a-SiO2 (4.1 OH/nm²), reaction O-H* + TaCl5 → O-TaCl4* + HCl, 10 Pa gas pressure, 1.45 nm² cell
functional: transition-state theory on r²SCAN+rVV10
remark: this method missed its lab check on sticking probabilities; a lower path may exist; one patch of a glass that a learned potential made; the saddle may be that of another motion; the slab has a lower form
Arrhenius activation energy of the reaction from the adsorbed state (250 °C): 0.75 eV
log10 of the prefactor of the reaction from the adsorbed state in s⁻¹ (250 °C): 15.1
log10 of the rate constant of the reaction from the adsorbed state in s⁻¹ (250 °C): 7.8
log10 of the reverse rate constant in s⁻¹ (250 °C): 6.9
log10 of the reaction probability per collision (250 °C): 0.0

pristine Cu(111), reaction [C4H9S]* + Si2Cl6 → Cl* + [C4H9S]Si(SiCl3)Cl2 at a full inhibitor layer of butanethiol (bound by BuSH → C4H9S* + ½ H2; 6.1 per nm²), less one molecule per cell,, 10 Pa gas pressure, 1.48 nm² cell
functional: transition-state theory on rev-vdW-DF2//r²SCAN+rVV10
remark: not checked against measurements; with estimated vibrations
Arrhenius activation energy of the reaction from the adsorbed state (400 °C): 2.16 eV
log10 of the rate constant of the reaction from the adsorbed state in s⁻¹ (400 °C): -3.2
log10 of the reverse rate constant in s⁻¹ (400 °C): 1.7
log10 of the reaction probability per collision (400 °C): -17.1

OH- and NH-terminated β-Si3N4(0001) (6.0 OH/nm², 6.0 NH/nm²), reaction O-H* + Mo(NMe2)4 → O-Mo(NMe2)3* + HNMe2 (Mo(NMe2)4 = tetrakis(dimethylamido)molybdenum), 10 Pa gas pressure, 1.50 nm² cell
functional: transition-state theory on HSE06-D3(BJ)//r²SCAN+rVV10
remark: r2SCAN+rVV10 missed its lab check on sticking probabilities; from a constrained structure, not a true saddle; the slab has a lower form; with estimated vibrations
Arrhenius activation energy of the reaction from the adsorbed state (250 °C): 0.55 eV
log10 of the rate constant of the reaction from the adsorbed state in s⁻¹ (250 °C): 4.6
log10 of the reaction probability per collision (250 °C): -4.8

pristine Ru(0001), reaction Ru(dmbd)(CO)3 → Ru(dmbd)(CO)2* + CO* (Ru(dmbd)(CO)3 = tricarbonyl(2,3-dimethylbutadiene)ruthenium) at a full inhibitor layer of 3-hexyne (bound by hexyne → C6H9* + ½ H2; 3.2 per nm²), 10 Pa gas pressure, 1.57 nm² cell
functional: transition-state theory on r²SCAN+rVV10
remark: not checked against measurements; with estimated vibrations
Arrhenius activation energy of the reaction from the adsorbed state (250 °C): 1.87 eV
log10 of the prefactor of the reaction from the adsorbed state in s⁻¹ (250 °C): 11.7
log10 of the rate constant of the reaction from the adsorbed state in s⁻¹ (250 °C): -6.2
log10 of the reverse rate constant in s⁻¹ (250 °C): -6.4
log10 of the reaction probability per collision (250 °C): -21.0